At the r2SCAN+rVV10 level, a surface N atom (bonded to 3 Si; 3.7 Å below the adsorbate-free surface's top heavy atom) beside intact adsorbed Hf(NMe2)4 on amorphous Si3N4 with 4.3 NH2 and 4.3 NH per nm² (coverage 0.86 per nm²) (remark: one small patch, and a learned potential made the glass; the surface is metastable, as it has a lower form; a bond of the surface opens) shows a shortest N–Si bond of 1.73 Å and a longest N-Si bond distance of 1.81 Å.